First-principles data

crystal & space group & theory & remark & formation enthalpy [eV per atom] \\
\hline
LaScCu2O2Te2 & P4mm & optPBE-vdW & - & -1.85 \\
CsRbLi$_{4}$Cl$_{6}$ & C2/m & SCAN & - & -2.14 \\
calcium scandium ruthenium oxide (Ca2ScRuO6) & Fm-3m, No. 225 & LDA & not the ground state; doubtful & -2.78 \\
InGa$_{2}$P$_{2}$Sb & Cm & PET-OMat-S (machine-learned potential) & - & -0.18 \\
La$_{6}$Zn$_{4}$AlGa & I4/mmm & SevenNet-l3i5 (machine-learned potential) & - & -0.37 \\
CaYNO & P4/mmm & MACE-MPA-0 (machine-learned potential) & - & -2.35 \\
NaYSeTe & R3m & vdW-DF-C09 & - & -1.61 \\
HfMo$_{3}$C$_{4}$ & Cmmm & HSE06 & - & -0.14 \\
Ni$_{4}$Mg$_{2}$In$_{5}$Sn & P$\bar{4}$2m & HSE06 & - & -0.18 \\
PbNb2O6 & C2/m & WC & doubtful: it includes the strain energy of another functional's geometry & -2.42 \\
KHg$_{2}$InSe$_{4}$ & I222 & HSE06 & - & -0.67 \\
Hf$_{3}$RuZn$_{2}$ & P4/mmm & LAK & doubtful: the cell isn't fully relaxed & -0.43 \\
KLiCu$_{2}$Br$_{4}$ & I222 & PBEsol & - & -1.02 \\
LaBN$_{2}$ & R$\bar{3}$m & r2SCAN & - & -1.53 \\
HfRePtSe$_{6}$ & P3m1 & rVV10 & - & -0.49 \\
SrGaPO & P3m1 & MACE-MPA-0 (machine-learned potential) & - & -1.64 \\